| Crystal | Space group | Case | Method | Remark | Directionally averaged hole effective mass (harmonic mean) [mₑ] |
|---|---|---|---|---|---|
| elpasolite Na2LiAlH6 | - | +2% uniaxial strain along [110], other dimensions held | DFT (r2SCAN) | doubtful | 0.651 |
| Ga4TeSe2S | Cm | +1.2% biaxial strain in the (001) plane | DFT (PBEsol) | - | 0.291 |
| YAl3N4 | C2/m, monoclinic | - | DFT (PBEsol) | - | 0.531 |
| HfSiC2 | P6_3mc, hexagonal | - | DFT (PBE) | - | 1.261 |
| HfZr2TiO8 | Amm2 | - | SCAN | doubtful | 1.694 |
| AlTaO4 | Cmc2_1, orthorhombic | +1.5% biaxial strain in the (001) plane | DFT (r2SCAN) | doubtful | 1.235 |
| InScO3 | P3m1, trigonal | - | DFT (r2SCAN) | doubtful | 1.155 |
| Ba2YTaO6 | P4/mmm, tetragonal | -2% uniaxial strain along [110] | DFT (PBEsol) | doubtful | 0.702 |